{"compound": "A15 Mo3Ge", "system": "In at the Ge position, substitution level 1/8", "method": "GGA-PBEsol", "remark": "doubtful: the average over energy may be far from the value at the Fermi level itself, and can even change the other way", "DOS within ~0.4 eV of E_F [states/eV per atom]": 0.508}
{"compound": "AlAgMg2S4", "space_group": "I-42m", "method": "r2SCAN+rVV10", "hole eff. mass (directional harmonic avg.) [m_e]": 1.726}
{"compound": "AlGa3In4Sb8", "space_group": "Pm", "system": "Hg at the Ga position (site 1 of 3), substitution level 1/6", "method": "BEEF-vdW", "remark": "doubtful: it includes the strain energy of another functional's geometry", "substitution energy E_sub [eV]": 1.0}
{"compound": "half-Heusler IrTiAs", "space_group": "F-43m", "method": "evGW0@r2SCAN", "calculated largest spacing between adjacent energy levels near the Fermi level [eV]": 0.887, "calculated HOMO-LUMO gap [eV]": 0.887}
{"compound": "Al8Si", "space_group": "I4/mmm", "method": "r2SCAN+rVV10", "remark": "doubtful", "DOS within ~0.2 eV of E_F [states/eV per atom]": 0.385}
{"compound": "GdCu4In", "space_group": "F-43m", "system": "neutral In vacancy, 24-atom cell", "method": "HSE06", "remark": "doubtful", "maximum spin magnetic moment on a single atom [Bohr magnetons]": 6.941}
{"compound": "Ni3Mn", "space_group": "P6_3/mmc", "method": "rev-vdW-DF2", "DOS within ~0.2 eV of E_F [states/eV per atom]": 1.300, "spin polarisation in the vicinity of the Fermi level [%]": -11.29, "maximum spin magnetic moment on a single atom [Bohr magnetons]": 3.144, "measured": "Ni3Mn (Pm-3m): ordered moment = 3.18 μB (for Mn, ordered alloy, average Mn moment)"}
{"compound": "AuAg2", "space_group": "Immm", "system": "(100) surface, 10.0 Å film", "method": "HSE06", "calculated band gap [eV]": 0.0}
{"compound": "Zn3CdSe2Te2", "space_group": "Pmm2", "system": "Cl at the Se position (next to 4 Zn), substitution level 1/8", "method": "HSE06", "calculated largest spacing between adjacent energy levels near the Fermi level [eV]": 1.425, "calculated HOMO-LUMO gap [eV]": 0.000}
{"compound": "CuNi3", "space_group": "P4/mmm", "system": "(110) facet, thickness t = 8.7 Å", "method": "r2SCAN+rVV10", "work function Φ [eV]": 4.9}
{"compound": "Pd2Si", "space_group": "P4/nmm", "system": "Ge substituting for Si, 1 in 8", "method": "GGA-PBEsol", "DOS within ~0.4 eV of E_F [states/eV per atom]": 0.184}
{"compound": "MoRb2O2S2", "space_group": "C2/c", "system": "(001) facet, thickness t = 12.7 Å", "method": "MGGAC", "conduction band minimum below the vacuum level [eV]": 3.3}
{"compound": "Mg3Ru", "space_group": "I4/mmm", "system": "(100) surface, 4.1 Å film", "method": "HISS", "DOS within ~0.2 eV of E_F [states/eV per atom]": 0.555}
{"compound": "Al3InP3As", "space_group": "Cm", "system": "(010) facet, thickness t = 6.0 Å", "method": "r²SCAN", "ionization potential (IP) [eV]": 5.7}
{"compound": "Sn4GeSi9", "space_group": "Cm", "system": "neutral Sn vacancy (site 1 of 4), 42-atom cell", "method": "HSEsol", "DOS within ~0.4 eV of E_F [states/eV per atom]": 0.132}
{"compound": "Cu3Zr5", "space_group": "P4/mmm", "system": "neutral H interstitial, 32-site supercell, μ_Cu at the Cu-rich limit", "method": "r²SCAN", "remark": "doubtful: the cells may differ in a second way, such as a distortion that only some of them made, so their differences needn't come from the stated change", "defect formation energy [eV]": -0.8}
{"compound": "B20 NiSi", "system": "Mg at the Si position, substitution level 1/16", "method": "r2SCAN+rVV10", "DOS within ~0.4 eV of E_F [states/eV per atom]": 0.292}
{"compound": "Ga3N2P", "space_group": "Imm2", "method": "r2SCAN+D3(BJ)", "ΔH_f [eV/atom]": -0.5}
{"compound": "D022 Al3Nb", "system": "In at the Al position (site 2 of 2), dopant: In, 2.08%", "method": "r²SCAN", "unit-cell edge length a [Å]": 3.841, "c lattice constant [Å]": 8.603, "average distance from the dopant site to its 12 nearest neighbors [Å]": 2.877, "atomic volume change ΔΩ/Ω_0 [%]": 0.635}
{"compound": "Ga6InP3As4", "space_group": "P1", "system": "neutral P antisite on the As site (site 4 of 4), 28-site supercell", "method": "evGW@r2SCAN", "calculated largest spacing between adjacent energy levels near the Fermi level [eV]": 1.540, "calculated HOMO-LUMO gap [eV]": 1.540}
{"compound": "MnBi2S4", "space_group": "I41/amd", "system": "Ge substituting for Bi, 1 in 8", "method": "optB88-vdW+U", "remark": "doubtful", "total magnetization of the cell [Bohr magnetons]": 0.000, "maximum spin magnetic moment on a single atom [Bohr magnetons]": 4.397}
{"compound": "W3TaS7Te", "space_group": "P3m1", "method": "LDA", "DOS within ~0.4 eV of E_F [states/eV per atom]": 0.214}
{"compound": "Bi2AsSe", "space_group": "R-3m", "method": "GGA-PBEsol", "DOS within ~0.4 eV of E_F [states/eV per atom]": 0.487}
{"compound": "NiSr2Ge", "space_group": "R3m", "system": "(11-20) facet, thickness t = 6.3 Å", "method": "r²SCAN", "DOS within ~0.2 eV of E_F [states/eV per atom]": 0.890}